MACE-MPA-0 (machine-learned potential) run on In2Ga2PN2Sb [No. 5], 1 + 1 superlattice finished: elastic Debye temperature = 265.6 K
r2SCAN+D3(BJ) run on Ni2SnTe2, freestanding sheet, two layers, parallel, Te over Te finished: work function = 5.00 eV